Calculated properties

crystal, method, nearest surface Nb distance from adsorbate I [Å], length of the I–H bond in the adsorbed state [Å]
HI(ads) on NbSi2(10-12) with Si termination, rev-vdW-DF2, 3.04, 1.67